| compound | space group | case | theory | calculated smallest direct gap [eV] |
|---|---|---|---|---|
| monoclinic BeHg₄Te₅ | Cm | (010)-oriented surface, 6.7-Å-thick slab | HSEsol | 1.583 |